Computed values

PBEsol+D3(BJ) gives CaF2 in Pnma (-2% uniaxial strain along [010]) a CBM effective mass of 0.55 m_e.
PBEsol predicts that Ta3Nb3CN5 in Cm (-1.6% biaxial strain in the (001) plane) has a near-Fermi-level density of states (DOS, window half-width ≈ 0.4 eV) of 0.263 states/eV per atom, an energy relative to the unstrained structure of 12.56 meV per atom and a half-trace of the in-plane stress tensor (compression negative) of -12.06 GPa.
PBEsol predicts that FeCoNi2 in R3m (at 6 GPa) has a volume of 10.5 A^3/atom.
r2SCAN predicts that Rb4ZnPAs in R3m has a hole effective mass (harmonic mean over directions) of 2.016 m_e.
PBEsol predicts that a two-dimensional crystal of FeSe (remark: doubtful; without LO-TO splitting) has an ω_max(Γ) of 348 cm⁻¹.
GFN1-xTB (tight binding) predicts that SnSi7 in Cm has a volume of 22.9 A^3/atom.
PBEsol gives Cs3Sb in P63/mmc a theoretical Eg of 0.00 eV. In experiments on Cs3Sb (phase not stated), the band gap is 1.6 eV (direct).
PBE+D3 gives ordered Ga0.25Al0.75N in P-43m a hole effective mass (harmonic mean over directions) of 0.634 m_e.
PBE predicts that CrB-type CuZr (remark: doubtful: it includes the strain energy of another functional's geometry) has an enthalpy of formation of -0.13 eV/atom.
PBE gives MnPtNi in P3m1 (remark: not the ground state) a near-Fermi-level density of states (DOS, window half-width ≈ 0.2 eV) of 1.241 states/eV per atom, an avg. Fermi velocity vF of 2.973 10⁵ m/s, a spin polarization P close to the Fermi level of -5.73 % and a largest atomic spin magnetic moment of 3.221 μB.
GFN1-xTB (tight binding) gives Sn2Si4CGe5 in P1 a VRH shear modulus G of 32.38 GPa, a Young's modulus (Voigt–Reuss–Hill average) of 85.27 GPa, a polycrystalline Poisson's ratio ν (Hill average) of 0.317, an estimated Vickers hardness (empirical correlation) of 4.889 GPa, a polycrystalline longitudinal sound velocity of 5.147 km s⁻¹ and an isotropic aggregate VS of 2.665 km s⁻¹.
r2SCAN predicts that ordered Sc0.5Al0.5N in P3m1 (at 15 GPa) (remark: without LO-TO splitting) has an ω_max(Γ) of 745 cm⁻¹.
SevenNet-0 (machine-learned potential) predicts that BaSrTi2O6 in P4mm has a volume of 13.0 A^3/atom.
LDA gives cubic CaVO3 (at 6 GPa) a near-Fermi-level density of states (DOS, window half-width ≈ 0.2 eV) of 0.274 states/eV per atom.
PBEsol gives TiPt2NiSi4 in Pm (-2% biaxial strain in the (010) plane) a maximum first-shell Ni–neighbour separation r_max of 2.476 Å and a lattice strain perpendicular to the (010) planes of 2.767 %.
revPBE predicts that Mn3FeSi4 in R3 has a volume of 11.5 A^3/atom.